amorphous InGaZnO₄ containing an F_i defect (charge -1, as a fluoride ion, with F bonded to Ga at 2.06 Å, Ga at 2.23 Å, In at 2.24 Å, In at 2.61 Å) was studied in DFT (r2SCAN) (remark: a learned potential made the glass), where its highest local vibrational mode frequency of the defect (harmonic, frozen host) equals 363 1/cm and its net charge on that F (Bader partitioning) equals -0.81 e.